{"compound": "rutile-type TiO2 with 2 Y and 1 Mo substituted on the Ti sublattice per 8-formula-unit cell", "system": "lowest arrangement found, stress-free, space group Imm2, the ideal rutile cell's axes a ≤ b", "method": "PBEsol on r2SCAN+rVV10 geometries", "remark": "not checked against measurements", "mean Z*_aa(Y) [e]": 4.46, "mean Born charge of yttrium in the b direction [e]": 4.46, "mean Born effective charge Z*_cc of Y [e]": 4.86, "mean Z*_aa(O) [e]": -2.49, "mean Born charge of oxygen in the b direction [e]": -2.49, "mean Born effective charge Z*_cc of O [e]": -2.85}